splitting of CCHCHCCHC* into CCHCHC* and CHC* on the (0001) face of ruthenium with preadsorbed oxygen at 9.8 × 10¹⁴ cm⁻², 1.02 nm² cell
functional: rev-vdW-DF2
remark: this method missed its lab check on clean surfaces' barriers; the layer rearranges into a higher form than its reference, and a lower one may exist; the barrier may be too low, as DFT didn't follow the whole path
transition-state energy relative to the adsorbed reactant: 1.53 eV
reverse activation barrier from the separately adsorbed products: 1.10 eV
transition-state energy relative to that on the clean surface, both referenced to the gas phase: 2.78 eV

surface reaction Al(CH₃)₂Cl_ads → Al(CH₃)₂_ads + Cl_ads on single-crystal Mo(111)
functional: RPBE//rev-vdW-DF2
transition-state energy relative to the adsorbed reactant: 0.34 eV
Ea,app (from the gas-phase reactant): -1.76 eV

dissociation of adsorbed acac into adsorbed CH₃C(O)CHC(CH₂)O and H on Rh(111), acac: acetylacetonate
functional: optB88-vdW//rev-vdW-DF2
remark: the same calculation in rev-vdW-DF2 missed its lab check
transition-state energy relative to the adsorbed reactant: 0.46 eV